DFT results

compound & space group & theory & remark & result & experimental value \\
\hline
RbTlHgCl$_4$ & P2$_1$/m & HSE06 hybrid DFT & - & computed least direct gap 4.23 eV; computed band gap with spin-orbit coupling 3.96 eV; computed least direct gap with spin-orbit coupling 4.21 eV & - \\
Bi$_3$InS$_6$ & R3m & HSE06 hybrid DFT & - & computed least direct gap 1.46 eV; computed band gap with spin-orbit coupling 0.82 eV; computed least direct gap with spin-orbit coupling 0.82 eV & - \\
NaGa$_2$I$_3$ & I4/mmm & HSE06 hybrid DFT & - & computed least direct gap 2.21 eV; computed band gap with spin-orbit coupling 2.14 eV; computed least direct gap with spin-orbit coupling 2.16 eV & - \\
Sc$_2$WO$_6$ & P4$_2$/mnm & GW (G₀W₀@r2SCAN) & - & computed least direct gap 4.20 eV; quasiparticle weight at valence top 0.74; quasiparticle weight at conduction bottom 0.78; computed band gap with spin-orbit coupling 4.10 eV; computed least direct gap with spin-orbit coupling 4.10 eV & - \\
Bi$_2$TeSeBr$_2$ & P3m1 & HSE06 hybrid DFT & - & computed least direct gap 1.60 eV; computed band gap with spin-orbit coupling 0.57 eV; computed least direct gap with spin-orbit coupling 0.58 eV & - \\
Fr2TlMo3F12 & R-3m & HSE06 hybrid DFT & - & computed least direct gap 3.39 eV & - \\
Ba$_2$PbAmO$_6$ & P-1 & HSE06 hybrid DFT & - & computed least direct gap 2.23 eV & - \\
CuPt-ordered In$_{0.5}$Ga$_{0.5}$P & R3m & GW (G₀W₀@r2SCAN) & - & computed least direct gap 1.59 eV; quasiparticle weight at valence top 0.77; quasiparticle weight at conduction bottom 0.79; computed band gap with spin-orbit coupling 1.56 eV; computed least direct gap with spin-orbit coupling 1.56 eV & band gap = 1.8 eV (CuPt-ordered, 298 K, spontaneously ordered sample, approximate value), band gap = 1.85 eV (CuPt-ordered, 298 K, ordered alloy, smallest gap observed) \\
Pb2CdI6 & P-31m & HSE06 hybrid DFT & - & computed least direct gap 3.30 eV; computed band gap with spin-orbit coupling 2.54 eV; computed least direct gap with spin-orbit coupling 2.54 eV & - \\
K$_3$PmDy$_2$S$_6$ & C2/m & HSE06 hybrid DFT & 4f levels left out & computed least direct gap 3.58 eV & - \\
NaSn(HPO$_4$)F & Pnma & HSE06 hybrid DFT & - & computed least direct gap 4.96 eV; computed band gap with spin-orbit coupling 4.51 eV; computed least direct gap with spin-orbit coupling 4.94 eV & - \\
K$_3$Sr$_2$PtO$_6$ & C2/m & HSE06 hybrid DFT & - & computed least direct gap 1.27 eV & - \\